Simulation summary

SiHN(C(CH<sub>3</sub>)(NCH<sub>3</sub>))(CH<sub>3</sub>)* → Me-amd* + SiH* on the Ru(0001) surface (Me-amd: N,N'-dimethylacetamidinate) was studied in harmonic transition-state theory on optB88-vdW//rev-vdW-DF2 (remark: the same calculation in rev-vdW-DF2 missed its lab check on barriers), where its log10 of the forward rate constant in s⁻¹ (200 °C) equals 10.9, its log10 of the forward rate constant in s⁻¹ (300 °C) equals 11.4, its log10 of the forward rate constant in s⁻¹ (400 °C) equals 11.8 and its log10 of the backward rate constant in s⁻¹ (300 °C, per site at unit coverages) equals 8.6.
Within harmonic transition-state theory on r²SCAN+rVV10//rev-vdW-DF2, the reaction MoO(OH)F2* → MoOF2* + OH* on Mo(110) (remark: the same calculation in rev-vdW-DF2 missed its lab check on barriers; the saddle has no imaginary mode on a rigid slab) is found to have a log10 of the forward rate constant in s⁻¹ (200 °C) of 9.9, a log10 of the forward rate constant in s⁻¹ (300 °C) of 10.5, a log10 of the forward rate constant in s⁻¹ (400 °C) of 11.0 and a log10 of the backward rate constant in s⁻¹ (300 °C, per site at unit coverages) of 6.9.